When Ti3Bi (space group Pm-3n) is calculated with r2SCAN, the Ti spin moment magnitude (with SOC) is 0.62 Bohr magnetons and the net spin magnetic moment including spin–orbit interaction is 2.61 μB per formula unit.